1. Mn at the coincidence interface of Rh(111) with TiN(001), most stable site, one solute atom per 1.00 nm², matched at 16:11 surface cells, rotated by 4.3°, TiN strained by 2.4% and -0.8%: DFT-r2SCAN (remark: an idealized interface, with no sites tried inside the TiN) distance between the manganese solute and its closest rhodium neighbor 2.61 angstrom, Bader charge of the Mn solute 0.91 e, on-site moment of the Mn solute by Hirshfeld population analysis 3.73 Bohr magnetons, atomic volume of the Mn solute (Voronoi) 14.1 Å^3